Crystal	Symmetry	Functional	Remark	Formation enthalpy [eV per atom]	experiment
PbSi₃Ge₄	P-4m2	SCAN	doubtful: it includes the strain energy of another functional's geometry	0.14	-
brownmillerite-type Sr₂ScFeO₅	-	PBE+U	-	-3.02	-
TiNbGe₂Si₂	C2	rSCAN	doubtful: it includes the strain energy of another functional's geometry	-0.43	-
SrZrO₃	Amm2	MS2	doubtful: it includes the strain energy of another functional's geometry	-3.45	SrZrO3 (Pnma): formation enthalpy = -1767.3 kJ/mol, or -3.6634 eV/atom (298 K)